DFT results

zinc beryllium selenide ZnBeSe2 (space group No. 31), start: r²SCAN, carriers: holes by G0W0@r2SCAN, with spin-orbit coupling where it matters, at 300 K => DOS mass of holes mdh from G0W0 quasiparticle bands 0.72 m₀
indium aluminum phosphide In2AlP3 (space group No. 44), start: r²SCAN, carriers: holes by G0W0@r2SCAN, with spin-orbit coupling where it matters, at 300 K => DOS mass of holes mdh from G0W0 quasiparticle bands 0.62 m₀
ZnHfN2 (space group P3m1), start: r²SCAN, carriers: holes by G0W0@r2SCAN, with spin-orbit coupling where it matters, at 300 K => DOS mass of holes mdh from G0W0 quasiparticle bands 0.68 m₀
Y3O3(OH)Se (space group R-3m), start: r²SCAN, carriers: holes by G0W0@r2SCAN, with spin-orbit coupling where it matters, at 300 K => DOS mass of holes mdh from G0W0 quasiparticle bands 1.00 m₀